First-principles data

compound; space group; case; method; result
InAs (indium(III) arsenide); -; neutral In-on-As antisite defect, As-rich case, periodic cell with 32 atoms; PBE; formation energy 2.63 eV
Pr2O3 (praseodymium sesquioxide); P-3m1; (0001) surface, 5.9-Å-thick slab; PBE; magnetic moment 0.80 μB/atom
chalcopyrite AgGaSe2; I-42d; (110) surface, 8.6 Å film; HSE06@PBE; electron affinity 4.18 eV
ordered MoS0.5Se0.5Te; P3m1; neutral Se-on-Te antisite defect (site 1 of 2), calculated in a cell of 24 atoms; PBE+D3(BJ); "mean outward shift of the defect site's first shell of neighbours -0.035 Å; largest shift of a host atom 0.035 Å"